Simulation summary

| crystal | symmetry | system | theory | a [angstrom] | lattice constant c [angstrom] | ρ_calc [g/cm3] | mean distance to the closest neighbouring atom [angstrom] | shortest Ni–X distance (X in the first shell) [angstrom] | largest Ni–ligand distance in the first coordination shell [angstrom] |
|---|---|---|---|---|---|---|---|---|---|
| hexagonal GaNiZr4N2 | #187 | ε_biax = +1.5% in the (0001) plane | r2SCAN meta-GGA | 3.311 | 13.22 | 6.896 | 2.417 | 2.662 | 2.662 |